Crystal & Space group & Theory & Effective mass of electrons [m₀] \\
\hline
MgTe (magnesium telluride) & Pmmn & r2SCAN+rVV10 & 0.24 \\
Tl2Zr3OF12 & R-3m & r²SCAN & 33.00 \\
K2GeF6 (potassium germanium fluoride) & P63mc & r²SCAN & 0.67 \\
PbGe3S4 & Pm & r2SCAN+rVV10 & 0.83 \\
Cs3Mg2SnCl9 & P-3m1 & r2SCAN+rVV10 & 0.47 \\
C4H4BrCsN2O3 & P21/c & r2SCAN+rVV10 & 11.00 \\
Rb2ZnTiS4 & Fddd & r2SCAN+rVV10 & 2.40 \\
Te2SO7 & Pmn21 & r2SCAN+rVV10 & 1.80 \\